Computed values

- monoclinic arsenic tritelluride, Ca_As defect, at the 4i position with 3 Te nearest neighbours at 2.67 Å on average: DD-RSH-CAM distance from the Ca atom to its nearest neighbour, Te (charge -1) 3.08 Å, displacement of the Ca atom from the lattice site (charge -1) 0.81 Å